r2SCAN run on TiZn2 Laves phase finished: net magnetization = 0.5 Bohr magnetons per atom
r2SCAN+U run on orthorhombic BiMg2MnO6 (Cmcm, No. 63) finished: net magnetization = 0.0 Bohr magnetons per atom
r2SCAN run on orthorhombic Mg3TcN4 (Pmn21, No. 31) finished: net magnetization = 0.1 Bohr magnetons per atom
r2SCAN run on orthorhombic Cu2NiS3 (Imm2, No. 44) finished: net magnetization = 0.0 Bohr magnetons per atom
r2SCAN+U run on Li4Co3Fe(PO4)4 (Pm) finished: net magnetization = 0.0 Bohr magnetons per atom
r2SCAN+rVV10 run on SrOsCl6 (R-3m) finished: net magnetization = 0.0 Bohr magnetons per atom
r2SCAN run on Zr5In3Ga (P63/mcm) finished: net magnetization = 0.0 Bohr magnetons per atom
r2SCAN run on rhombohedral NaSr3RuO6 (R-3c, No. 167) finished: net magnetization = 0.0 Bohr magnetons per atom